First-principles data

When a neutral zinc-on-selenium antisite (Zn_{Se}) in wurtzite ZnSe (in the zinc-rich limit, using a cell of 36 atoms) is calculated with PBE+D3 (remark: doubtful: it includes the strain energy of another functional's geometry), the formation energy is 3.85 eV.